orthorhombic Ca$_7$N$_2$PbTl$_2$ [Cmmm, orthorhombic] by DFT (r2SCAN) -> avg. Im ε$_{inter}$ for λ from 800 to 2500 nm 5.7
monoclinic B$_5$Ca$_2$Os$_3$ [C2, monoclinic] by DFT (r2SCAN) -> avg. Im ε$_{inter}$ for λ from 800 to 2500 nm 15
Ba2Ni2Ga [R-3m] by r²SCAN+rVV10 -> avg. Im ε$_{inter}$ for λ from 800 to 2500 nm 17
orthorhombic AlB$_4$Sc$_3$ [Pmmm, orthorhombic] by DFT (r2SCAN) -> avg. Im ε$_{inter}$ for λ from 800 to 2500 nm 21